{"formula": "1T-tin diselenide", "sg": "No. 164", "case": "+1.5% biaxial strain in the (10-10) plane, other dimensions held", "xc": "rev-vdW-DF2", "calculated band gap [eV]": 0.3, "experiment": "SnSe2 (P-3m1): band gap 1.0 eV (n-type)"}
{"formula": "CdHg5SSe5", "sg": "P3m1", "xc": "SOGGA11", "elastic constant C33 [GPa]": 64.90, "elastic constant C44 [GPa]": 12.93, "Poisson's ratio (Hill average)": 0.305, "longitudinal speed of sound in a polycrystal [km/s]": 2.871, "transverse speed of sound in a polycrystal [km/s]": 1.520, "elastic Debye temperature [K]": 159.6}
{"formula": "moganite (silica)", "case": "+1.5% uniaxial strain along [100]", "xc": "HSE06+BSE", "binding energy of the lowest direct exciton [eV]": 1.128, "refractive index at 589 nm with excitons": 1.598, "experiment": "unstrained SiO2 (quartz, P3121): refractive index 1.553 (at 589.3 nm, 293 K); unstrained SiO2 (α-quartz, P3121): exciton binding energy 0.6 eV (single crystal, approximate, absorption edge minus first exciton peak)"}
{"formula": "Be3Cd2S3Se2", "sg": "No. 44", "xc": "DFT-r2SCAN", "formation energy [eV per atom]": -0.9}
{"formula": "Ti3WS7Te", "sg": "No. 6", "xc": "SevenNet-0 (machine-learned potential)", "remark": "doubtful: it includes the strain energy of another functional's geometry", "formation energy [eV per atom]": -1.1}
{"formula": "lithium orthoniobate", "sg": "No. 121", "xc": "DFT-r2SCAN", "hole mass (harmonic mean over directions) [m_e]": 2.203}
{"formula": "CoNb2W", "sg": "No. 166", "xc": "DFT-r2SCAN", "density of states within about 0.2 eV of the Fermi level [states/eV per atom]": 0.983, "mean Fermi velocity [10⁵ m/s]": 3.367, "spin polarisation near the Fermi level [%]": -4.04, "largest spin moment on one atom [μB]": 1.639}
{"formula": "Li8Pt", "sg": "No. 139", "case": "-3.6% biaxial strain in the (001) plane", "xc": "DFT-r2SCAN", "remark": "doubtful", "lattice constant a [Å]": 8.355, "lattice constant c [Å]": 4.250, "longest distance from Pt to its first shell of neighbours [Å]": 2.780}
{"formula": "Co2HfP2", "sg": "No. 139", "xc": "optPBE-vdW", "formation energy [eV per atom]": -0.8}
{"formula": "Ir8Li3CuGe4", "sg": "I4/mmm", "xc": "PET-OMAD-S (machine-learned potential)", "bulk modulus [GPa]": 197}
{"formula": "TaNb2Mo2W6", "sg": "Cm", "case": "-3% biaxial strain in the (100) plane, other dimensions held", "xc": "DFT-r2SCAN", "mean distance to the nearest neighbour [Å]": 2.680, "shortest distance from Mo to its first shell of neighbours [Å]": 2.668, "longest distance from Mo to its first shell of neighbours [Å]": 2.756}
{"formula": "ordered SrSn0.75Si0.25", "sg": "No. 25", "case": "+3% uniaxial strain along [001]", "xc": "DFT-r2SCAN", "lattice constant a [Å]": 4.405, "lattice constant b [Å]": 5.006, "lattice constant c [Å]": 12.26, "density [g/cm³]": 4.515, "mean distance to the nearest neighbour [Å]": 3.140, "shortest distance from Si to its first shell of neighbours [Å]": 2.783}